Simulation summary

Task: estimate the HSE06 on r²SCAN geometries result for an O atom (bonded to 2 Ga and 1 Zn at 1.84 to 1.97 Å) in melt-quenched amorphous InGaZnO$_{4}$ (quench rate 3 K/ps) (defect-free, quenched sample 4) (remark: such values missed their lab check; a learned potential made the glass).
Answer: ¹⁷O NMR quadrupolar coupling parameter C_Q 5.61 MHz

Task: estimate the HSE06 on r²SCAN geometries result for an O atom (bonded to 4 In and 1 Zn at 2.21 to 2.38 Å) in amorphous InZnO_x (In/Zn = 5/1) (defect-free, quenched sample 1) (remark: such values missed their lab check; a learned potential made the glass).
Answer: ¹⁷O NMR quadrupolar coupling parameter C_Q 1.44 MHz

Q: What does HSE06 on r²SCAN geometries give for an O atom (bonded to 2 In, 1 Ga and 1 Zn; 2.53 Å from the defect) at an O vacancy holding one H (charge +1; as H on metal; the missing O was bonded to 1 In and 2 Ga; nearest metals Ga at 2.1 Å, Ga at 2.4 Å, In at 2.7 Å, Zn at 3.2 Å and Zn at 3.2 Å) in amorphous multicomponent oxide with In, Ga and Zn cations in a mole ratio of 2:1:2 (remark: such values missed their lab check; a learned potential made the glass)?
A: The ¹⁷O NMR quadrupolar coupling parameter C_Q is -3.17 MHz.

Task: estimate the DFT-r2SCAN result for an O atom (bonded to 1 In and 3 Zn; 3.16 Å from the defect) at interstitial H (charge -1; as a hydroxyl; nearest metals Zn at 2.5 Å, Ga at 2.6 Å, Zn at 2.6 Å, Zn at 2.6 Å and In at 2.7 Å) in amorphous multicomponent oxide with In, Ga and Zn cations in a mole ratio of 3:1:2 (remark: such values missed their lab check; a learned potential made the glass; it may ionize in a larger cell; metals trap two of the electrons, and in HSE06 such forms are almost never as stable as charge +1; includes a lasting rearrangement of the glass).
Answer: ¹⁷O NMR quadrupolar coupling parameter C_Q -1.55 MHz and quadrupole asymmetry parameter η 0.55